Within DFT (r2SCAN), hexagonal ErInO3 is found to have a highest principal lattice thermal conductivity (LTC) at 300 K from an r2SCAN phonon BTE calculation of 11.58 W m⁻¹ K⁻¹, a phonon mean free path at 50% cumulative lattice thermal conductivity at 300 K (BTE, r2SCAN) of 127.5 nm, a directionally averaged lattice thermal conductivity κl at 300 K for a monoisotopic composition (Peierls–Boltzmann equation, r2SCAN) of 10.63 W m⁻¹ K⁻¹ and a proportion of heat-carrying phonon scattering due to four-phonon interactions in an r2SCAN BTE calculation at 300 K of 4 %.

Mg4NF5 (space group Cmmm) was studied in hybrid DFT (HSE06), where its computed energy gap equals 5.53 eV.